Calculated properties

With HSE06+D3(BJ), we obtain for Re substituting for Ga in β-GaS (P63/mmc) (1 in 16) (remark: doubtful: the moment doesn't fit the electron count, so bands are partly filled on this k-mesh) a total spin magnetic moment of the cell of 1.5 Bohr magnetons and a maximum site-projected spin moment of 1.169 Bohr magnetons.

Calculations on Sb substituting for Mg in Mg2CdZn2Te5 (I-4m2) (1 in 6) with GGA-PBEsol (remark: doubtful: it relaxed to a cell whose proportions differ from the given one's by over 8%) yield a total spin magnetic moment of the cell of 1 Bohr magnetons and a maximum site-projected spin moment of 0.312 Bohr magnetons.

Calculations on a neutral Cl-on-V antisite in VAl2Cl8 (C2/c) (44-atom cell) with r²SCAN+D3(BJ) yield a total spin magnetic moment of the cell of 8 Bohr magnetons and a maximum site-projected spin moment of 2.424 Bohr magnetons.

With r²SCAN, we obtain for O_{i}[0] in Ag2AuGaF6 (C2/m) (supercell of 30 atoms) a total spin magnetic moment of the cell of 2 Bohr magnetons and a maximum site-projected spin moment of 0.673 Bohr magnetons.

With GGA-PBEsol, we obtain for Mn substituting for Cu in Cu2TlAlSe4 (I-42m) (1 in 8) (remark: doubtful: the moment doesn't fit the electron count, so bands are partly filled on this k-mesh) a total spin magnetic moment of the cell of 4.52 Bohr magnetons and a maximum site-projected spin moment of 4.068 Bohr magnetons.

With GGA-PBEsol, we obtain for Ag_{Ta} in perovskite potassium tantalate (25% Ag doping) (remark: doubtful: the moment doesn't fit the electron count, so bands are partly filled on this k-mesh) a total spin magnetic moment of the cell of 0.700 Bohr magnetons and a maximum site-projected spin moment of 0.087 Bohr magnetons.

With AM05, we obtain for C substituting for N in Ca2BeN2 (I4/mmm) (1 in 10) (remark: doubtful: the moment doesn't fit the electron count, so bands are partly filled on this k-mesh) a total spin magnetic moment of the cell of 0.556 Bohr magnetons and a maximum site-projected spin moment of 0.148 Bohr magnetons.

Calculations on V_{Mg}[0] in KNaMg2Bi2 (P4mm) (supercell of 24 atoms) with AM05 (remark: doubtful) yield a total spin magnetic moment of the cell of 0.229 Bohr magnetons and a maximum site-projected spin moment of 0.045 Bohr magnetons.

Calculations on Ag substituting for Si in β-Sr2SiO4 (P21/c) (1 in 4) with r²SCAN yield a total spin magnetic moment of the cell of 3 Bohr magnetons and a maximum site-projected spin moment of 0.642 Bohr magnetons.

Calculations on Cd_{Na} in Na2Ba2UO2S4 (P-1) (25% Cd doping) with PBEsol+SOC (remark: doubtful: the moment doesn't fit the electron count, so bands are partly filled on this k-mesh) yield a total spin magnetic moment of the cell of 0.668 Bohr magnetons, a maximum site-projected spin moment of 0.446 Bohr magnetons and a maximum absolute site-resolved orbital moment m_orb of 0.581 Bohr magnetons.

With GGA-PBEsol, we obtain for Pb substituting for In (next to 4 P) in In2Ga2P3As (Cm) (1 in 8) (remark: doubtful) a total spin magnetic moment of the cell of 0.383 Bohr magnetons and a maximum site-projected spin moment of 0.052 Bohr magnetons.

Calculations on Ge_{P} (site 1 of 2) in Mg2Sn2P3As (C2) (1 in every 12 substituted) with BEEF-vdW yield a total spin magnetic moment of the cell of 0.999 Bohr magnetons and a maximum site-projected spin moment of 0.270 Bohr magnetons.

Calculations on Pb_{Nb} in lithium niobite (LiNbO2) (1 in every 8 substituted) with r²SCAN (remark: doubtful: the moment doesn't fit the electron count, so bands are partly filled on this k-mesh) yield a total spin magnetic moment of the cell of 0.875 Bohr magnetons and a maximum site-projected spin moment of 0.101 Bohr magnetons.

Calculations on Bi_{Mo} in epsilon-molybdenum trioxide (1 in every 8 substituted) with LDA yield a total spin magnetic moment of the cell of 1 Bohr magnetons and a maximum site-projected spin moment of 0.627 Bohr magnetons.

Calculations on Pb substituting for Bi in LaBiO2Te (I4mm) (1 in 5) with HSE (remark: doubtful) yield a total spin magnetic moment of the cell of 0.000 Bohr magnetons and a maximum site-projected spin moment of 0.000 Bohr magnetons.

With GGA-PBEsol, we obtain for V substituting for Sn in Ruddlesden-Popper Ba2SnO4 (I4/mmm) (1 in 5) a total spin magnetic moment of the cell of 1 Bohr magnetons and a maximum site-projected spin moment of 0.799 Bohr magnetons.